DFT results

| Crystal | Case | Theory | Remark | Result |
|---|---|---|---|---|
| ligand-dissociation step Al(acac)(CH₃)* → Al(acac)* + CH₃* over Rh(100) | acac: acetylacetonate | rev-vdW-DF2 | - | r(Al···C) of the scissile bond in the transition structure 2.77 angstrom; abs(ν_imag) at the TS, rigid slab 129 1/cm; transition-state net Bader charge of the adsorbate 0.55 e; ZPE difference between transition state and initial state -0.08 eV |
| reaction Al(C2H5)* → Al* + C2H5* on Al-terminated D023-ZrAl3(110) | - | rev-vdW-DF2 | - | r(Al···C) of the scissile bond in the transition structure 2.36 angstrom; abs(ν_imag) at the TS, rigid slab 161 1/cm; transition-state net Bader charge of the adsorbate -0.51 e; ZPE difference between transition state and initial state -0.05 eV |
| Al(CH₃)₂Cl₂* → Al(CH₃)Cl₂* + CH₃* on Al-terminated Ni₂Al₃(10-11) | - | rev-vdW-DF2 | - | r(Al···C) of the scissile bond in the transition structure 2.77 angstrom; abs(ν_imag) at the TS, rigid slab 86 1/cm; transition-state net Bader charge of the adsorbate -1.97 e; ZPE difference between transition state and initial state -0.02 eV |
| bimolecular surface step RuCl₃(ad) + Al(CH₃CH(CH₂)CH₃)3Cl(ad) → Ru(CH₃CH(CH₂)CH₃)Cl₃(ad) + Al(CH₃CH(CH₂)CH₃)2Cl(ad) on the Al/Ru-terminated (110) facet of RuAl | - | rev-vdW-DF2 | - | r(Al···C) of the scissile bond in the transition structure 2.25 angstrom; C···Ru distance in the TS geometry (bond making) 2.63 angstrom; abs(ν_imag) at the TS, rigid slab 192 1/cm; transition-state net Bader charge of the adsorbate -1.71 e; ZPE difference between transition state and initial state 0.03 eV |
| elementary step *Al(CH₃CH(CH₂)CH₃) → *Al + *CH₃CH(CH₂)CH₃ on the Al termination of NiAl(100) | - | rev-vdW-DF2 | the barrier may be too low, as DFT didn't follow the whole path | r(Al···C) of the scissile bond in the transition structure 2.61 angstrom; abs(ν_imag) at the TS, rigid slab 24 1/cm; transition-state net Bader charge of the adsorbate -0.70 e; ZPE difference between transition state and initial state -0.06 eV |
| the reaction Al(CH3CH(CH2)CH3)2(dmap)* → Al(CH3CH(CH2)CH3)(dmap)* + CH3CH(CH2)CH3* on Al/Cu-terminated θ-CuAl2(101) | dmap: 1-dimethylamino-2-propoxide | rev-vdW-DF2 | - | r(Al···C) of the scissile bond in the transition structure 2.35 angstrom; abs(ν_imag) at the TS, rigid slab 382 1/cm; transition-state net Bader charge of the adsorbate -0.42 e; ZPE difference between transition state and initial state -0.04 eV |